First-principles data

At the r2SCAN meta-GGA level, a neutral N interstitial in Ni4CuIn in F-43m (24-atom cell) (remark: not the ground state; doubtful) shows an electronic DOS in a window of about ±0.4 eV centered on the Fermi energy of 0.910 states/eV per atom.
At the optB88-vdW level, a neutral vacant iridium site (VIr) in orthorhombic Ir2 Pd1 Y3 in Cmmm (24 atoms/cell) shows an electronic DOS in a window of about ±0.4 eV centered on the Fermi energy of 0.508 states/eV per atom.
At the GGA-PBEsol level, a neutral vacant oxygen site (VO) (next to 1 Ga, 1 Mn and 1 Sb) in orthorhombic Ga2 Mn1 O8 Sb1 in Cmmm (24 atoms/cell) shows an electronic DOS in a window of about ±0.4 eV centered on the Fermi energy of 0.071 states/eV per atom, a spin polarization near E_F of 55.23 %, a total spin moment per cell of 6 Bohr magnetons and a maximum site-projected spin moment of 2.470 Bohr magnetons.
According to vdW-DF-C09, Bi substituting for Sb in SrCu2AsSb in P4/nmm (1 in 8) has an electronic DOS in a window of about ±0.4 eV centered on the Fermi energy of 0.349 states/eV per atom.
At the MS-B86bl level, cubic columbium carbide shows an electronic DOS in a window of about ±0.4 eV centered on the Fermi energy of 0.348 states/eV per atom.
At the HSE06 hybrid DFT level, Sc5Si3 in P63/mcm shows an electronic DOS in a window of about ±0.4 eV centered on the Fermi energy of 0.432 states/eV per atom.
According to HSE06 hybrid DFT, substitutional lutetium on the lanthanum site (LuLa) in trigonal Al6 La2 Zn3 in P31m (sublattice concentration 1/6) has an electronic DOS in a window of about ±0.4 eV centered on the Fermi energy of 0.229 states/eV per atom.
At the r2SCAN meta-GGA level, a neutral vacant gallium site (VGa) in tetragonal Ga2 Rh1 Sc3 in P4/mmm (24 atoms/cell) shows an electronic DOS in a window of about ±0.4 eV centered on the Fermi energy of 0.496 states/eV per atom.
At the GGA-PBEsol level, substitutional lithium on the palladium site (LiPd) in tetragonal Co2 Pd1 Pt1 in P4/mmm (doped with 25% lithium) shows an electronic DOS in a window of about ±0.4 eV centered on the Fermi energy of 1.187 states/eV per atom, a spin polarization near E_F of -64.71 %, a total spin moment per cell of 16.65 Bohr magnetons and a maximum site-projected spin moment of 1.871 Bohr magnetons.
At the HISS level, cubic arsenic monoselenide (AsSe) in Fm3̄m shows an electronic DOS in a window of about ±0.4 eV centered on the Fermi energy of 0.467 states/eV per atom.
According to r2SCAN+D3(BJ), a neutral nitrogen-on-gallium antisite (NGa) in trigonal Ga6 N1 Zr10 in P3̄1m (34 atoms/cell) has an electronic DOS in a window of about ±0.4 eV centered on the Fermi energy of 0.705 states/eV per atom.
According to r2SCAN meta-GGA, substitutional iron on the aluminum site (FeAl) in cubic Al1 Ca3 O1 in Pm3̄m (doped with 12.5% iron) has an electronic DOS in a window of about ±0.4 eV centered on the Fermi energy of 0.477 states/eV per atom and a maximum site-projected spin moment of 3.653 Bohr magnetons.
At the GFN1-xTB (tight binding) level, a neutral titanium-on-molybdenum antisite (TiMo) (site 3 of 3) in monoclinic Mo3 S6 Se2 Ti1 in Pm (24 atoms/cell) (remark: doubtful: it relaxed to a cell whose proportions differ from the given one's by over 8%) shows an electronic DOS in a window of about ±0.4 eV centered on the Fermi energy of 0.686 states/eV per atom.
According to r2SCAN+rVV10+SOC, a neutral Cu interstitial in NbWS2Se2 in Cm (24-atom cell) has an electronic DOS in a window of about ±0.4 eV centered on the Fermi energy of 0.343 states/eV per atom.
At the r2SCAN meta-GGA level, hexagonal Sc1 Zn2 in P6₃/mmc shows an electronic DOS in a window of about ±0.4 eV centered on the Fermi energy of 0.744 states/eV per atom.
At the optB88-vdW level, a neutral vacant germanium site (VGe) (site 1 of 3) in triclinic Ge3 Ni1 Pd4 Pt1 in P1 (27 atoms/cell) shows an electronic DOS in a window of about ±0.4 eV centered on the Fermi energy of 0.406 states/eV per atom.
At the HSE06 hybrid DFT level, a neutral iron-on-tantalum antisite (FeTa) in tetragonal Fe1 P1 Ta4 in P4/mcc (24 atoms/cell) shows an electronic DOS in a window of about ±0.4 eV centered on the Fermi energy of 0.513 states/eV per atom, a spin polarization near E_F of 8.90 %, a total spin moment per cell of 11.32 Bohr magnetons and a maximum site-projected spin moment of 3.239 Bohr magnetons.
At the GGA-PBEsol level, a neutral vacant copper site (VCu) (next to 8 Cu and 4 Ni) in tetragonal Cu4 Ni1 in I4/mmm (25 atoms/cell) shows an electronic DOS in a window of about ±0.4 eV centered on the Fermi energy of 0.706 states/eV per atom.
According to GGA-PBEsol, substitutional hafnium on the yttrium site (HfY) in cubic Al2 Ni6 Y3 in Im3̄m (sublattice concentration 1/12) has an electronic DOS in a window of about ±0.4 eV centered on the Fermi energy of 0.675 states/eV per atom.
According to HSE06 hybrid DFT, a neutral vacant calcium site (VCa) in tetragonal Ca6 La1 Te8 in I4/mmm (30 atoms/cell) has an electronic DOS in a window of about ±0.4 eV centered on the Fermi energy of 0.545 states/eV per atom.
According to r2SCAN+rVV10, Al substituting for Co (next to 8 Co and 4 Ir) in Ir3Co5 in I4/mmm (1 in 20) has an electronic DOS in a window of about ±0.4 eV centered on the Fermi energy of 1.010 states/eV per atom, a spin polarization near E_F of -37.85 %, a total spin moment per cell of 46.27 Bohr magnetons and a maximum site-projected spin moment of 2.131 Bohr magnetons.
According to r2SCAN meta-GGA, orthorhombic Ir1 La3 in Pnma has an electronic DOS in a window of about ±0.4 eV centered on the Fermi energy of 1.119 states/eV per atom.
At the HSE06 hybrid DFT level, a neutral vacant yttrium site (VY) in tetragonal Ga4 In1 Rh1 Y1 in P4/mmm (28 atoms/cell) shows an electronic DOS in a window of about ±0.4 eV centered on the Fermi energy of 0.279 states/eV per atom.
According to HSE12s, a neutral vacant bismuth site (VBi) (site 2 of 2) in orthorhombic As1 Bi3 Sc4 in Cmmm (32 atoms/cell) has an electronic DOS in a window of about ±0.4 eV centered on the Fermi energy of 0.197 states/eV per atom.
According to r2SCAN meta-GGA, a neutral vacant iridium site (VIr) in tetragonal Co2 Fe2 Ga2 Ir1 Ni1 in P4̄m2 (32 atoms/cell) has an electronic DOS in a window of about ±0.4 eV centered on the Fermi energy of 0.487 states/eV per atom, a spin polarization near E_F of -32.52 %, a total spin moment per cell of 37.23 Bohr magnetons and a maximum site-projected spin moment of 3.031 Bohr magnetons.
At the r2SCAN+SOC level, a neutral C interstitial in NbTi5Si6 in Immm (24-atom cell) (remark: doubtful: the average over energy may be far from the value at the Fermi level itself, and can even change the other way) shows an electronic DOS in a window of about ±0.4 eV centered on the Fermi energy of 0.548 states/eV per atom.
According to TM, Hf substituting for Ca in BaCaZnIn in F-43m (1 in 8) (remark: doubtful) has an electronic DOS in a window of about ±0.4 eV centered on the Fermi energy of 0.707 states/eV per atom.
At the AM05 level, substitutional phosphorus on the nitrogen site (PN) in antiperovskite Cr₃GaN (sublattice concentration 1/8) shows an electronic DOS in a window of about ±0.4 eV centered on the Fermi energy of 1.113 states/eV per atom.
At the vdW-DF3-opt2 level, NbB3 in C2/c shows an electronic DOS in a window of about ±0.4 eV centered on the Fermi energy of 0.250 states/eV per atom.
According to HISS, monoclinic Ca2 Ru1 Si2 in C2/m has an electronic DOS in a window of about ±0.4 eV centered on the Fermi energy of 0.364 states/eV per atom.
At the WC level, bcc indium metal shows an electronic DOS in a window of about ±0.4 eV centered on the Fermi energy of 0.493 states/eV per atom.
At the GGA-PBEsol level, substitutional beryllium on the iron site (BeFe) (site 1 of 2) in orthorhombic triiron tetraoxide (Fe₃O₄) in Amm2 (sublattice concentration 1/18) (remark: doubtful: it relaxed to a cell whose proportions differ from the given one's by over 8%) shows an electronic DOS in a window of about ±0.4 eV centered on the Fermi energy of 0.532 states/eV per atom, a spin polarization near E_F of 0.91 %, a total spin moment per cell of 4.075 Bohr magnetons and a maximum site-projected spin moment of 3.552 Bohr magnetons.